DFT results

formula & case & theory & remark & result \\
\hline
2-atom Zn cluster on the bare TaC(100) surface & lowest-energy structure lying parallel to the surface & r²SCAN+rVV10 & - & d$_{min}$(Zn-Zn) in the cluster 2.46 Å; distance to the nearest surface C atom 2.08 Å; net Bader charge of the cluster 0.06 e; μ$_{spin}$(cluster), Hirshfeld 0.0 μB; cluster–support adhesion energy, E$_{adh}$ (gas-phase cluster fixed in the adsorbed geometry as reference, positive for binding) 2.13 eV \\
5-atom Zn cluster on the bare GaAs(110) surface & lowest-energy structure lying parallel to the surface & r²SCAN+rVV10 & the flat form isn't level & d$_{min}$(Zn-Zn) in the cluster 2.37 Å; distance to the nearest surface Ga atom 2.42 Å; net Bader charge of the cluster 0.84 e; μ$_{spin}$(cluster), Hirshfeld 0.0 μB; cluster–support adhesion energy, E$_{adh}$ (gas-phase cluster fixed in the adsorbed geometry as reference, positive for binding) 4.92 eV \\
supported Zn_5 cluster on SiC(0001) (4H polytype, one terminal H on every top Si site) & most stable isomer not lying flat on the surface & r²SCAN+rVV10 & - & d$_{min}$(Zn-Zn) in the cluster 2.55 Å; distance to the nearest surface H atom 2.88 Å; net Bader charge of the cluster 0.07 e; μ$_{spin}$(cluster), Hirshfeld 0.0 μB; cluster–support adhesion energy, E$_{adh}$ (gas-phase cluster fixed in the adsorbed geometry as reference, positive for binding) 0.46 eV \\
adsorbed zinc cluster of 3 atoms on single-layer WS$_2$ & most stable isomer not lying flat on the surface & r²SCAN+rVV10 & the heaped form may be barely stable, or a saddle & d$_{min}$(Zn-Zn) in the cluster 2.60 Å; distance to the nearest surface S atom 2.80 Å; net Bader charge of the cluster 0.34 e; μ$_{spin}$(cluster), Hirshfeld 0.0 μB; cluster–support adhesion energy, E$_{adh}$ (gas-phase cluster fixed in the adsorbed geometry as reference, positive for binding) 0.37 eV \\
6-atom Zn cluster on the bare RuO$_2$(110) surface & most stable isomer not lying flat on the surface & PBEsol & the slab's magnetism may be an artefact & d$_{min}$(Zn-Zn) in the cluster 2.37 Å; distance to the nearest surface O atom 1.88 Å; net Bader charge of the cluster 2.44 e; μ$_{spin}$(cluster), Hirshfeld 0.0 μB; cluster–support adhesion energy, E$_{adh}$ (gas-phase cluster fixed in the adsorbed geometry as reference, positive for binding) 7.88 eV \\